Calculated properties

| Crystal | Symmetry | Case | Theory | Remark | Result | observed |
|---|---|---|---|---|---|---|
| Fe2Au2Sr3O5Se2 | I4/mmm | - | r²SCAN | - | formation enthalpy -1.79 eV per atom | - |
| Ag3Cu | Pm-3m | - | GGA-PBEsol | - | mean Fermi velocity ⟨vF⟩ 9.632 10⁵ m/s | - |
| IrV5 | Cmmm | -1.5% biaxial strain in the (100) plane | r²SCAN | - | V/N 13.1 A^3/atom | - |
| LaFeO3 | R-3c | spins parallel | r²SCAN | - | net spin moment 0.98 μ_B/atom | LaFeO3 (orthorhombic perovskite, Pnma): saturation moment per atom 0.0088 μB (single crystal, in a saturating field, weak ferromagnetic moment of canted antiferromagnet) |
| ScAuLiAl | F-43m | - | HSE06 | - | calculated direct band gap 1.495 eV; directionally averaged hole effective mass (harmonic mean) 0.347 m0; Voigt–Reuss–Hill shear modulus 66.03 GPa; isotropic Young's modulus in the Voigt–Reuss–Hill (VRH) scheme 161.8 GPa; C11 151.4 GPa; C12 71.77 GPa | - |
| Ti3Co7 | C2/m | - | r²SCAN | - | calculated band gap 0.00 eV | - |
| Cu6Co3TiZr2 | Cmmm | - | EAM (force field) | doubtful: it relaxed to a cell whose proportions differ from the given one's by over 8% | V/N 13.3 A^3/atom | - |
| Ga2Pt2ScAl | P-3m1 | - | HSE06 | - | calculated band gap 0.00 eV | - |
| SnBiCu6 | P-6m2 | - | GGA-PBEsol | without LO-TO splitting | highest-frequency Γ mode without LO–TO splitting 212 cm-1 | - |
| VAu2 | Cmcm | -1.5% biaxial strain in the (001) plane, other dimensions held | HSE06 | - | maximum atom-resolved spin moment 2.339 μB | - |
| orthorhombic SiS2 | - | -3% biaxial strain in the (010) plane | RS-DDH | doubtful: the result may owe much to the strain of another method's geometry | photon energy at which the absorption coefficient reaches 10 μm⁻¹ 5.987 eV; power reflection coefficient at 589 nm 11.86 %; refractive index n (λ = 589 nm) 2.050; refractive index n (λ = 193 nm) 2.654; 193 nm extinction coefficient 0.286 | - |
| CdZr2Mo | P4/mmm | - | AM05 | doubtful | mean Fermi velocity ⟨vF⟩ 3.508 10⁵ m/s | - |
| BaB2GeO6 | R-3 | - | HSE06 | doubtful | directionally averaged hole effective mass (harmonic mean) 2.160 m0 | - |
| CoCa8 | Fm-3m | +1.5% uniaxial strain along [110], other dimensions held | GGA-PBEsol | - | total energy per atom referenced to zero strain 0.980 meV/atom; uniaxial stress (+ tensile, − compressive) 0.538 GPa | - |
| L10 PtNi | - | +1.2% biaxial strain in the (100) plane | PBEsol+DMFT | - | largest screened d-shell local moment in the paramagnetic phase 0.330 μB; largest instantaneous d-shell moment m_inst 1.066 μB; quasiparticle mass enhancement 1/Z 1.639 | - |
| NiPt5Ge3 | Amm2 | - | LDA | doubtful: it includes the strain energy of another functional's geometry | formation enthalpy -0.38 eV per atom | - |